Simulation summary

Q: What does B2GP-PLYP-D3(BJ)//ωB97X-D3(BJ) give for the gas-phase dissociation InH3(NHMe2) → InH2(NHMe2) + H (remark: not checked against measurements)?
A: The 0 K bond dissociation energy is 3.11 eV.

Task: estimate the detailed balance with unit sticking on optB88-vdW//rev-vdW-DF2 result for Si(CH3)3(N(C(CH3)(NCH(CH3)2))(CH(CH3)2)) adsorbed on Co(0001) (remark: the same calculation in rev-vdW-DF2 missed its lab check on binding energies).
Answer: common logarithm of the desorption rate coefficient k_des in s⁻¹ at 200 °C 5.8, common logarithm of the desorption rate coefficient k_des in s⁻¹ at 300 °C 8.0 and common logarithm of the desorption rate coefficient k_des in s⁻¹ at 400 °C 9.4

Q: What does r2SCAN+rVV10 on rescaled rev-vdW-DF2 geometries give for Cu in place of one Ir atom 4.4 Å below the Ir(111) surface (remark: the same calculation in rev-vdW-DF2 missed its lab check on pure metals)?
A: The substitutional formation energy E_form (Cu supplied by solid copper, Ir removed to solid iridium) is 0.62 eV.

Q: What does DFT (r2SCAN) give for Al on Si's site next to interstitial H in beta-Si3N4 (P63/m) (in its lowest form at each charge) (remark: not checked against measurements)?
A: The relaxation volume in charge state 0 is 6.1 Å^3, the biaxial strain coefficient of the formation energy, (001) plane, tensile strain positive, charge state q = 0 is -146 meV/%, the rate of change of the formation energy with uniaxial-stress tensile strain along [100], q = 0, lowest value over orientations is -55 meV/% and the highest slope of formation energy vs. tensile strain among defect orientations, uniaxial stress along [100], charge 0 is -22 meV/%.